When ScAg2Si2 [I4/mmm] is calculated with SevenNet-l3i5 (machine-learned potential), the frequency of the lowest Γ-point optical mode (negative values denote imaginary frequencies) is 57.11 1/cm.